Computed values

## bixbyite In<sub>2</sub>O<sub>3</sub> (space group Ia-3), Ni<sub>In</sub> center, charge -1, spin 1, on the In site with 6 O at a mean 2.18 Å, about S6 symmetry, nucleus: Ni with 6 O at 2.15 Å, part of the defect and with the most spin
DD-PBE0 on HSE06 geometries results
remark: transition-metal guests' couplings missed their lab check; much of the isotropic part may be the PAW potential's error; the orbital term is left out, and may be large
⁶¹Ni isotropic hyperfine coupling constant a<sub>iso</sub>: 73.3 MHz

## gas-phase reaction MoCl<sub>4</sub> + HCOOH → Mo(HCOO)Cl<sub>3</sub> + HCl
transition-state theory with Eckart tunneling on PBE0-D3(BJ)//ωB97X-D3(BJ) results
remark: the same calculation in ωB97M-V missed its lab check on rates
base-10 logarithm of the limiting high-pressure rate constant k<sub>∞</sub> in cm³ molecule⁻¹ s⁻¹ at 100 °C: -17.9
base-10 logarithm of the limiting high-pressure rate constant k<sub>∞</sub> in cm³ molecule⁻¹ s⁻¹ at 200 °C: -16.9
base-10 logarithm of the limiting high-pressure rate constant k<sub>∞</sub> in cm³ molecule⁻¹ s⁻¹ at 300 °C: -16.3
base-10 logarithm of the limiting high-pressure rate constant k<sub>∞</sub> in cm³ molecule⁻¹ s⁻¹ at 400 °C: -15.7

## Si substituting for Co at the coincidence interface of B20 CoSi(001) with Ti(0001), one antisite per 1.15 nm² of interface, 6:15 surface-cell match, rotation angle 0°, Ti under 3.4% and -0.5% in-plane strain
DFT-PBEsol results
remark: not checked against measurements; an idealized interface, with no sites tried inside the Ti; the partner has distorted; a lower, rearranged form isn't counted; the interface was relaxed in a higher electronic state
solute segregation energy to the energetically preferred site from a substitutional site in bulk CoSi (negative if bound): -2.18 eV

## baddeleyite-type (P21/c) ZrO<sub>2</sub> with La substituting 6.25% of the cations, dopant-compensating vacancies on 1.56% of the O sites and additional uncompensated vacancies on 1.56% of the O sites, zero external stress, random alloy modelled by one Zr<sub>30</sub>La<sub>2</sub>O<sub>62</sub> SQS
DFT-r2SCAN results
remark: not checked against measurements
mean static dielectric constant at fixed strain: 21.4
mean optical dielectric constant: 5.24
minimum principal static dielectric constant (clamped, constant strain): 17.8
intermediate principal static dielectric constant (strain-clamped): 22.3
largest principal static dielectric constant at fixed strain: 24.2

## cubic BAs (space group F-43m), non-dissociated screw dislocation, Burgers vector 1/2⟨110⟩, line along ⟨110⟩, core structure: shuffle set, in the middle of a six-membered ring, dipole array with cores 17 Å apart
HSE06 on r²SCAN geometries results
remark: this method missed its lab check
highest occupied electronic state referenced to the bulk valence band edge (bulk E<sub>g</sub> = 1.84 eV): 0.16 eV
lowest unoccupied state above the bulk valence band maximum, for a bulk band gap of 1.84 eV: 1.30 eV

## bare ruthenium(0001), reaction BuSH → C4H9S* + H* (by C-H scission; BuSH = butanethiol), simulation cell cross-section 1.01 nm²
r²SCAN+rVV10 results
remark: this method missed its lab check on barriers
barrier height measured from the adsorbed state: 0.50 eV
apparent barrier (transition state vs. separated reactants): -1.59 eV

## gas-phase reaction Ru(chd)(CO)2 + Si(OH)(NH2)3 → RuH(OSi(NH2)3)(chd)(CO)2, second reactant: a molecular model of a silanol on nitride; surface modeled: silicon nitride; chd: 1,3-cyclohexadiene
ωB97M-V//ωB97X-D3(BJ) results
Eckart κ(T) for the highest transition state at T = 100 °C: 2.5
Eckart κ(T) for the highest transition state at T = 200 °C: 1.7
Eckart κ(T) for the highest transition state at T = 300 °C: 1.4
Eckart κ(T) for the highest transition state at T = 400 °C: 1.3

## a free-standing (011) film of 8 cation layers cut from polar orthorhombic (Pca21) HfO2, polar axis c, with 1 × (O replaced by N on the positive face and O replaced by F on the negative face) per 37 Å² cell
r²SCAN+rVV10 results
remark: not checked against measurements
normalised mid-film polar displacement δ/δ<sub>bulk</sub> along the bulk displacement direction: 102 %
magnitude of the in-plane cation off-centering relative to the anions at the slab center: 0.207 Å
cation off-centring towards the positive face, measured relative to the anions at the film centre: 0.209 Å